cubic perovskite strontium titanium oxide was studied in r2SCAN+D3 (remark: the highest polar mode's), where its TO phonon at Γ equals 545 cm⁻¹.

Within revPBE, zinc-blende boron monophosphide is found to have a TO phonon at Γ of 793 cm⁻¹. When it is measured, the zone-centre TO phonon is 799 cm⁻¹ (zincblende, 298 K, Raman scattering).

Within HSE06+D3, ZrS3 (zirconium trisulphide) (#11) (remark: the highest polar mode's) is found to have a TO phonon at Γ of 553 cm⁻¹.

Within r2SCAN0, scheelite-type calcium wolframate (remark: the highest polar mode's) is found to have a TO phonon at Γ of 818 cm⁻¹.

Within DFT (PBE), Ruddlesden-Popper Sr2TiO4 (I4/mmm) (remark: the highest polar mode's) is found to have a TO phonon at Γ of 517 cm⁻¹.

Within r2SCANh, γ-cuprous iodide (#216) is found to have a TO phonon at Γ of 128 cm⁻¹. When it is measured, the zone-centre TO phonon is 124 cm⁻¹ (zincblende).

Within DFT-LDA, CdCl2 (cadmium dichloride) (#166) (remark: the highest polar mode's) is found to have a TO phonon at Γ of 209 cm⁻¹.

Within PET-MAD, harmonic, on a structure that the potential relaxed and DFT didn't, rock-salt lithium iodide is found to have a TO phonon at Γ of 131 cm⁻¹. Measurements on LiI (Fm-3m) find a zone-centre TO phonon of 144 cm⁻¹ (NaCl structure).